DFT results

low-cristobalite SiO2(101) carrying 4.9 single silanol (≡Si–OH) sites per nm², etch step (*O)SiF3 + CF4(g) → *OCF3 + SiF4(g) (CF4 breaking the last Si-O back bond; once the site has reacted with 2 HF), simulation cell of 1.63 nm² by transition-state theory on rev-vdW-DF2//r2SCAN+rVV10 (remark: r2SCAN+rVV10 missed its lab check on barriers) → log₁₀[r(1 Torr, 25 °C)/s⁻¹] for reaction from the gas phase (r per free site) -47.9, log₁₀[r(1 Torr, 250 °C)/s⁻¹] for reaction from the gas phase (r per free site) -27.3, log₁₀[r(1 Torr, 600 °C)/s⁻¹] for reaction from the gas phase (r per free site) -16.1, log10 of the rate constant in s⁻¹ for reaction from the adsorbed state at 25 °C -39.5
clean Si(001)-(2×1) surface with rebonded SB step edges, reaction SiH3CH3(g) → SiH2CH3* + H* (dissociative adsorption) at two neighbouring rebonded atoms at a step's foot (bare Si and bare Si), A = 4.73 nm² per surface cell by transition-state theory on rev-vdW-DF2//r2SCAN+rVV10 (remark: r2SCAN+rVV10 missed its lab check on barriers; the steps were kept buckled, though a level form with spins is lower in some methods) → log10 of the gas-surface reaction rate in s⁻¹ per free site at a reactant gas pressure of 1 Torr and 400 °C 4.0, log10 of the gas-surface reaction rate in s⁻¹ per free site at a reactant gas pressure of 1 Torr and 600 °C 3.6, log10 of the gas-surface reaction rate in s⁻¹ per free site at a reactant gas pressure of 1 Torr and 800 °C 3.4, log10 of the gas-surface reaction rate in s⁻¹ per free site at a reactant gas pressure of 1 Torr and 1000 °C 3.2
Si0.5Ge0.5(100)-2×1 capped with one H per dimer atom, etch step (*Ge)(*Si)SiF2 + HF(g) → (*Si)SiF3 + *GeH (HF breaking the Si-Ge back bond; once the site has reacted with 1 HF), Si site starting with two Si–F bonds (1.60, 1.60 Å), one Si–Si bond (2.35 Å) and one Si–Ge bond (2.38 Å), 1.22 nm² periodic cell by transition-state theory on rev-vdW-DF2//r2SCAN+rVV10 (remark: r2SCAN+rVV10 missed its lab check on barriers; one random arrangement of the alloy) → log10 of the rate of passing over the activation barrier in s⁻¹ per available site, gas reactant at 1 Torr, 25 °C -15.4, log10 of the rate of passing over the activation barrier in s⁻¹ per available site, gas reactant at 1 Torr, 250 °C -7.5, log10 of the rate of passing over the activation barrier in s⁻¹ per available site, gas reactant at 1 Torr, 600 °C -3.2, log10 of the rate constant (s⁻¹) from the adsorbed state at 25 °C -8.3